N2O (space group No. 62) | perturbation theory for the Raman spectrum (r2SCAN, on rev-vdW-DF2's modes) | area fraction of the strongest peak in the Raman spectrum: 34 %